Nb₂O₃Br₃ in #5 by r²SCAN+rVV10 => calculated density 4.63 g/cm^3, ΔE vs. competing phases 73 meV per atom, cohesive energy Ec 5.32 eV/atom
Pd₅SiBi in #123 by DFT (r2SCAN) => calculated density 11.14 g/cm^3, ΔE vs. competing phases 3 meV per atom, cohesive energy Ec 4.38 eV/atom, electronic density of states at the Fermi level N(EF) 0.38 per eV per atom